Crystal & Symmetry & System & Method & Atomic volume [Å3/atom] \\
\hline
Al$_3$As$_2$Sb & I$\bar{4}$m2 & +0.75% biaxial strain parallel to (110) & PBEsol & 25 \\
SrAuO$_2$ & C2/m & - & r2SCAN & 16 \\
magnesium cyanamide & R$\bar{3}$m & +2.25% biaxial strain parallel to (0001) & LDA & 11 \\
Ti4HfC4 & I4/m & - & OFR2 & 12 \\